First-principles data

compound, symmetry, case, method, remark, result
monoclinic In2Te, No. 12, "(0 0 1) surface plane, d_slab = 6.2 Å", GGA-PBEsol, -, electron work function 3.74 eV
tetragonal Al3B2As5, No. 119, "(1 0 0) surface plane, d_slab = 7.4 Å", GGA-PBEsol, -, surface energy σ 0.82 J m-2
orthorhombic Hf5TiCo4Li6, No. 38, -, GGA-PBEsol, -, volume per atom 16.0 A^3/atom
orthorhombic NiAl2, No. 71, -, HSE, doubtful: it includes the strain energy of another functional's geometry, ΔHf -0.44 eV/atom